Simulation summary

| Crystal | Space group | Case | Functional | N(E) within ~0.2 eV of E$_F$ [states/eV per atom] |
|---|---|---|---|---|
| Ag$_5$InSn$_2$ | Pmm2, No. 25 | at 4 GPa | SCAN | 0.239 |
| ordered Hf$_{0.5}$Ti$_{0.5}$Ge | P2$_1$/m, No. 11 | on the lattice of HfTiSi2 | PBEsol | 0.237 |
| TaNbCo6 | P4/mmm | - | PBE | 0.996 |
| CuHfF$_6$ | P$\bar{1}$, No. 2 | +1.5% shear strain between [100] and [010] | PBE+U | 0.551 |